When a neutral Ni vacancy in L11 NiCu (R-3m) is calculated with r²SCAN with the RPA's correction, the nickel vacancy energy E$_{vac}$ with the random-phase approximation (RPA) correction is 1.44 eV. When a neutral Ni vacancy defect in Fe$_3$Ni$_3$Pt$_2$ (Pmmm) is calculated with r²SCAN with the RPA's correction, the nickel vacancy energy E$_{vac}$ with the random-phase approximation (RPA) correction is 1.95 eV.